First-principles data

With r2SCAN+rVV10, we obtain for a surface Ru atom (bonded to 6 Al and 4 Ru, and to 2 Br of the adsorbate; 0.3 Å above the adsorbate-free surface's top heavy atom) beside reacted SiBr4 (split into BrSi (on Ru), 2 × Br (on Al and Ru) and Br (on Ru)) on bare (110) face of RuAl (surface coverage 1.00 nm⁻²) (remark: other products may be lower) a length of the shortest ruthenium–aluminum bond of 2.58 Å, a longest Ru–Al bond length of 2.75 Å, a length of the shortest ruthenium–ruthenium bond of 2.96 Å, a d_max(Ru–Ru) of 3.16 Å, a shortest Ru(surface)–Br(adsorbate) bond length of 2.60 Å and a max. Ru-Br bond length (substrate-adsorbate) of 2.61 Å.